Computed values

Compound & Space group & Case & Method & Result & experimental value \\
\hline
Ni7O8 & Fm-3m & - & PBE+U & density 5.96 g/cm³ & - \\
rhombohedral TiNiGe & R-3m & - & r²SCAN & density 6.81 g/cm³; cohesive energy 4.98 eV/atom; states at Fermi level 0.37 per eV per atom & TiNiGe (NiTiSi type, Pnma): density = 7.11 g/cm³ (293 K, X-ray density, X-ray diffraction) \\
MgTi2SnO6 & P-3 & - & r2SCAN+rVV10 & shear modulus 42 GPa; Young's modulus 102 GPa & - \\
monoclinic Rb2PdS6 & C2/m & - & HSE & computed band gap 1.9 eV & - \\
Ba2YIrO6 & Fm-3m & - & r²SCAN & largest atomic moment 0.85 μB; magnetisation 0.16 T; size of the spin polarisation at Fermi level 100 %; lead of parallel spins over the best other order 45 meV per magnetic atom & - \\
Cs2MnPdF6 & Fm-3m & - & r2SCAN+rVV10 & density 5.62 g/cm³; energy above competing phases 129 meV/atom; cohesive energy 4.11 eV/atom & - \\
trigonal CaMg2As2 & P-3m1 & - & HSE & computed least direct gap 2.46 eV & - \\
orthorhombic KGe2N3 & Cmc21 & start: r²SCAN & G0W0@r2SCAN & least direct gap by G0W0 from r2SCAN 3.57 eV; excess of the least direct gap over the band gap by G0W0 from r2SCAN 0.00 eV & - \\
orthorhombic NaMn2HO2 & Imm2 & - & HSE & computed band gap 3.3 eV & - \\
orthorhombic NpNiB4 & Pbam & - & r²SCAN & volume 10 Å³/atom & - \\
trigonal KY(SO4)2 (potassium yttrium double sulfate) & P-3m1 & - & r²SCAN & volume 16 Å³/atom & - \\
orthorhombic ZnSi2S5 & C222 & - & G0W0@r2SCAN & least direct gap by G0W0 from r2SCAN 4.85 eV; excess of the least direct gap over the band gap by G0W0 from r2SCAN 0.36 eV & - \\
LaO(O2) & Cmcm & - & r²SCAN & magnetic moment 0.2 μB/atom & - \\
rhombohedral vanadium(III) iodide & - & - & r2SCAN+rVV10 & volume 35 Å³/atom & - \\
tetragonal Cu2BeI4 & I-4 & - & r2SCAN+rVV10 & magnetic moment 0.0 μB/atom & - \\
monoclinic LiMn4O8 & Pm & - & r2SCAN+U & magnetic moment 0.0 μB/atom & - \\
rhombohedral NaAu3Tl2As2 & R3m & - & r2SCAN+rVV10 & formation energy -0.2 eV/atom & - \\
rhombohedral RbLiY2S4 & R-3m & - & r2SCAN+rVV10 & volume 23 Å³/atom & - \\
Cs4AsI & I41/amd & - & r2SCAN+rVV10 & formation energy -0.9 eV/atom & - \\
tetragonal ThPt2Ge2 & I4/mmm & - & r²SCAN & volume 19 Å³/atom & - \\
rhombohedral K4Au7Ge2 & R-3m & - & r²SCAN & magnetic moment 0.0 μB/atom & - \\
tetragonal Fe4BN4 & I-4 & double counting: fixed, kelvin: 600 & PBEsol+DMFT at 600 K with a fixed double counting, paramagnetic & paramagnet's gap by DMFT 0.0 eV; mass enhancement by DMFT 2.9; electronic heat capacity coefficient γ by DMFT, per formula unit 99.6 mJ/(mol K²); paramagnet's largest lasting local moment along one axis by DMFT 1.4 μB; largest instantaneous local moment along one axis by DMFT 2.31 μB & - \\
tetragonal Ag2BaSiTe4 & I-42m & - & HSE & volume 32 Å³/atom & - \\
rhombohedral Fe3Co2 & R-3m & transition: Curie & PBE disordered spins, mean field & mean-field Curie temperature from disordered spins 1850 K & - \\